Within DFT (r2SCAN), near-interfacial V_O defect with one S atom added, a-HfO2 on a-In2O3 (2.4 Å into the a-In2O3 from interface 1) (remark: one site in one model; one charge is only metastable; includes a wider rearrangement of the stack; the same calculation in HSE06 missed its lab check) is found to have a transition level above valence band of amorphous In2O3 (+4/+3) of 2.31 eV.